Computed values

At the hybrid DFT (HSE06) level, the (Vac_{O} + Sc_{Hf}) complex in baddeleyite-type hafnia (energetically preferred configuration in each charge state) (remark: its two charges lie on unlike sites or axes; not checked against measurements) shows a transition level above valence band (+1/0) of 4.04 eV, a pressure coefficient of the transition level's height above the valence band (+1/0) of -5 meV/GPa and a pressure coefficient of the transition level's depth below the conduction band (+1/0) of 5 meV/GPa.

According to hybrid DFT (HSE06), Ge on Si's site next to interstitial Na in alpha-quartz SiO2 (P3221) (net spin 0 μB at charge +1 and 1 μB at charge 0, in a metastable form at charge +1) (remark: one charge is never the lowest (negative U); such energies were too low in their lab check) has a vertical photoionization energy (electron release from charge 0) of 4.97 eV and a vertical emission energy if radiative (hole capture at charge 0) of 2.85 eV.